Calculated properties

amorphous HfO2 with 6.7 F per nm², F atom (bonded to W, and to Hf of the surface; one of 3 alike) of intact adsorbed WF6, coverage 0.84 per nm² by HSE06 ΔSCF on r2SCAN+rVV10 geometries (remark: its lab check passed, but had no case like this; one small patch, and a learned potential made the glass; the surface is metastable, as it has a lower form; a bond of the surface opens) -> EB(F 1s) (adsorbate-free surface E_vac = 0, calibrated to one experimental line) 690.89 eV
hydroxylated β-Ga2O3(010) surface with 5.8 terminal and 5.8 bridging OH groups per nm², F atom (in F6Mo; bonded to Mo, and to Ga of the surface; accepting an H bond from O; one of 2 alike) of reacted MoF6 (split into F5MoO (with O from the slab, on Ga) and F (on Ga)), coverage = 0.73/nm2 by PBEsol ΔSCF on r2SCAN+rVV10 geometries (remark: its lab check passed, but had no case like this; other products may be lower) -> EB(F 1s) (adsorbate-free surface E_vac = 0, calibrated to one experimental line) 689.66 eV